Simulation summary

* monoclinic Ca3Rh4Sn2 in C2/m, monoclinic: r²SCAN cell volume per atom 22 Å³/atom
* K3NaP2O6F2 in P-3m1: r²SCAN number of electrons in occupied 3p states per K atom 6.0, K 3p-band center vs. VBM (occupied states) -11.46 eV, number of electrons in occupied 3p states per P atom 1.1, P 3p-band center vs. VBM (occupied states) -4.64 eV, number of electrons in occupied 2p states per O atom 5.1, O 2p-band center vs. VBM (occupied states) -2.24 eV